Calculated properties

When a (100) slab of InFe<sub>3</sub> (space group Pmmn) is calculated with r2SCAN, the E<sub>surf</sub> is 1.54 J m-2.